Calculated properties

Compound, Space group, Functional, Result
Ti2ScN3, P-3m1, r2SCAN, "r2SCAN square-wire resistivity ρ (w = 8 nm, T = 300 K) 35.0 μΩ·cm"
Pb7Ca2F18, P42/mnm, r2SCAN, static dielectric constant κ 21.7
Zn9Mo, R3m, "a learned potential, quasi-harmonic to first order, on a structure that the potential relaxed and DFT didn't", "average linear thermal expansion coefficient at 300 K (machine-learning potential) 19.2 ppm/°C; thermodynamic Grüneisen parameter at 300 K computed with a machine-learned interatomic potential 2.02; constant-volume temperature derivative of pressure at 300 K from a machine-learned force field 5.46 MPa/K; a-axis CTE at 300 K (MLIP) 17.9 ppm/°C; linear thermal expansivity parallel to b at T = 300 K (machine-learned force field) 17.9 ppm/°C; α_c (300 K, MLIP) 22.0 ppm/°C"
Ni3SrGe2, P63/mmc, r2SCAN+rVV10, volume 16.4 Å³ per atom
Bi2CaLi, Fm-3m, r2SCAN, calculated density 6.93 g/cc; formation energy with respect to competing phases 173 meV per atom; cohesion energy 2.61 eV per atom; electronic DOS g(E_F) 0.45 per eV per atom
BaBiBS4, C2/m, r2SCAN, calculated density 4.50 g/cc; formation energy with respect to competing phases -4 meV per atom; cohesion energy 4.30 eV per atom
Al2Be2S5, P1, HSE06, calculated smallest direct gap 4.21 eV
Hg3I, P-62m, r2SCAN+rVV10, "hyperbolic bandwidth 0.27 eV; CIE 1976 a,b chroma 7; perceptual lightness L* 79; a* (+ red, − green) -2; CIE b* 6; lowest plasma energy E_p over electric-field directions 2.52 eV"